1. BaP3NO11 (space group P21/c): HSE06 hybrid DFT calculated band gap Eg 5.00 eV
2. UAs2 (space group Pnma): HSE06 hybrid DFT calculated band gap Eg 0.00 eV; vs experimental value: UAs2 (P4/nmm): band gap = 0 eV (a metal, no gap)
3. dehydroxylated pyrophyllite (Al2Si4O11): GW (G0W0@r2SCAN) calculated band gap Eg 7.96 eV
4. FeSrN3 (space group Cmcm): GW (G0W0@HSE06) calculated band gap Eg 1.61 eV
5. V2CuTe4 (space group Fd-3m): HSE06 hybrid DFT calculated band gap Eg 0.00 eV
6. PbLu2S4 (space group Pnma): r2SCAN meta-GGA calculated band gap Eg 2.39 eV
7. C12H9ClN2S (space group P-1): HSE06 hybrid DFT calculated band gap Eg 3.73 eV
8. Hg3NaF8 (space group Pm-3m): HSE06 hybrid DFT calculated band gap Eg 0.00 eV